Computed values

1. tetragonal Ta4AlGe [No. 97], point defect V_Ta⁰, supercell size: 24 atoms: HSE06 DOS within ~0.4 eV of E_F 0.432 states/eV per atom
2. rhombohedral cesium strontium bromide(11-20) [No. 161], 16.7 Å thick: PBEsol+D3(BJ) (remark: doubtful: it includes the strain energy of another functional's geometry) surface energy γ 0.34 J/m2
3. cubic Fe6NiGaN2 [No. 225]: r²SCAN DOS within ~0.4 eV of E_F 0.779 states/eV per atom, spin polarization near E_F -72.85 %, maximum atom-resolved spin moment 2.444 μ_B
4. rhombohedral indium sulphide [No. 167], point defect Ge_S, 1 out of 18: HISS (remark: doubtful) calculated gap between the highest occupied and lowest unoccupied levels 0.372 eV
5. monoclinic GeSi5 [No. 13]: r2SCAN+rVV10 atomic volume 20.4 A^3/atom
6. monoclinic HfTiMo2N4 [No. 12], point defect V_Hf⁰, supercell size: 32 atoms: HSE06 DOS within ~0.4 eV of E_F 0.353 states/eV per atom
7. monoclinic Y3Ta6ON11 [No. 8], middle impurity pair: PBEsol DOS within ~0.4 eV of E_F 0.203 states/eV per atom
8. 1T-PtS2 [P-3m1], Fe substituting for Pt, 11.1% Fe: mTASK (remark: doubtful: the moment doesn't fit the electron count, so bands are partly filled on this k-mesh) total spin moment per cell 1.48 μ_B, maximum atom-resolved spin moment 1.931 μ_B
9. rhombohedral SrThCl6(10-10) [No. 148], 7.8 Å thick: SOGGA electron affinity 3.61 eV
10. monoclinic ditungsten trinitride [No. 8], point defect Sn_W (site 1 of 3), 1 out of 12: r²SCAN lattice parameter a 5.059 Å, b-axis lattice constant 8.658 Å, lattice parameter c 5.337 Å, mean dopant-site bond length (CN = 6) 2.169 Å, change in average atomic volume 1.999 %
11. Ba4Te3Se [Im-3m]: PBEsol bulk elastic modulus 38 GPa
12. MnFe3Co, slab model of the (010) surface, thickness t ≈ 8 Å (ordered-cell indices), Ni substitution at the outermost Mn sites: r²SCAN DOS within ~0.2 eV of E_F 0.700 states/eV per atom, spin polarization near E_F -60.95 %, maximum atom-resolved spin moment 3.341 μ_B
13. scheelite-type LuVO4 [I41/a], (101) surface, 13.5 Å film: r²SCAN E_vac − E_VBM 6.35 eV
14. Sc4Pd2NiZn [R-3m], (11-20) surface, 4.6 Å film: r²SCAN vacuum work function 3.38 eV
15. rhombohedral Ca2LaRuO6 [No. 148]: MGGAC maximum atom-resolved spin moment 2.257 μ_B, median energy of optical transitions 6.547 eV
16. monoclinic Ca5Au2(001) [No. 15], 11.4 Å thick: HSE06 DOS within ~0.2 eV of E_F 0.624 states/eV per atom
17. K2CuO2, slab model of the (110) surface, thickness t ≈ 11 Å (ordered-cell indices): SCAN+rVV10 magnetic moment 0.20 μB per atom
18. MgCd3Zn2S6, slab model of the (10-10) surface, thickness ≈ 12 Å, indexed as {11-20} in the underlying hexagonal cell, Se substituted for the outermost S: PBEsol electron affinity 4.04 eV
19. tetragonal Ta8Ni(100) [No. 139], 9.5 Å thick: HSE06 (remark: doubtful: it includes the strain energy of another functional's geometry) surface energy γ 2.98 J/m2
20. W5Mo4, slab model of the (100) surface, around 9 angstroms thick, outermost tungsten swapped out for tantalum: PBEsol (remark: doubtful) DOS within ~0.2 eV of E_F 0.859 states/eV per atom
21. 1T-TiS2 [P-3m1], Y substituting for Ti, 1 in 9: r2SCAN+D3(BJ) ΔE_sub -0.01 eV
22. In2GaSb3 [C2/m], Sn substituting for Ga, 1 in 4: LDA DOS within ~0.4 eV of E_F 0.389 states/eV per atom
23. rhombohedral iron sesquioxide [No. 167]: r²SCAN magnetic moment 1.32 μB per atom; vs observed: Fe2O3 (γ): saturation moment per atom 0.46 μB
24. tetragonal FeNi2W [No. 123], point defect Mn_Fe, 25% Mn doping: vdW-DF2 DOS within ~0.4 eV of E_F 0.810 states/eV per atom
25. monoclinic Ca2Bi3 [No. 12]: r²SCAN shortest interatomic distance 3.242 Å
26. vysotskite (palladium(II) sulfide) [No. 84], point defect Zn_Pd (site 3 of 3), 1 out of 16: r2SCAN0 calculated max. energy gap near E_F 1.799 eV, calculated gap between the highest occupied and lowest unoccupied levels 1.799 eV; vs observed: PdS (P42/m): band gap 1.6 eV (approximate, n-type)
27. cubic MoZn3 [No. 221]: HSE06 calculated band-gap energy 0.00 eV
28. monoclinic Ni2AlSi2Ge [No. 4]: r²SCAN DOS within ~0.4 eV of E_F 0.199 states/eV per atom, ΔH_mix relative to Ni2AlGe3 (C2221) and Ni2AlSi3 (C2221) 4.550 meV per atom
29. Zr4PtCu [P4/mmm], neutral Zr vacancy (14-fold site), 24-atom cell, from the pure elements: HSE06 (remark: doubtful: it includes the strain energy of another functional's geometry) energy of formation 3.45 eV
30. monoclinic Hf2ZrFe4Ge4 [No. 12], point defect Hf_Ge⁰ (6-fold site), pure-element reservoirs, 33-atom supercell: r2SCAN+rVV10 (remark: doubtful: it includes the strain energy of another functional's geometry) energy of formation 2.21 eV
31. tetragonal RaHN [No. 107], point defect C_N, 1 out of 8: DD-r2SCANH (remark: doubtful) calculated max. energy gap near E_F 1.126 eV
32. monoclinic TlHCl2 [No. 11], 2D sheet, number of layers: 3: rVV10 E_vac − E_VBM 6.90 eV